Task: estimate the hybrid DFT (HSE06) result for hexagonal Sr5Cr3O12F (P6_3).
Answer: calculated energy band gap 2.30 eV

Q: What does hybrid DFT (HSE06) give for monoclinic CuCl5 (P2/m)?
A: The calculated energy band gap is 0.00 eV.

Q: What does hybrid DFT (HSE06) give for triclinic C24H26N2O14Zn2 (P-1)?
A: The calculated energy band gap is 2.42 eV.

Q: What does hybrid DFT (HSE06) give for trigonal CaAgAlF6 (P-31c)?
A: The calculated energy band gap is 5.14 eV.

Task: estimate the r²SCAN+rVV10 result for monoclinic ReO3F (P2/c).
Answer: calculated energy band gap 3.44 eV

Task: estimate the DFT (r2SCAN) result for hexagonal ScMnSi (P-62m).
Answer: calculated energy band gap 0.00 eV

Q: What does DFT (r2SCAN) give for monoclinic Ni4AuGa (C2/m)?
A: The calculated energy band gap is 0.00 eV.

Q: What does hybrid DFT (HSE06) give for orthorhombic YbOsO3 (Cmcm)?
A: The calculated energy band gap is 0.77 eV.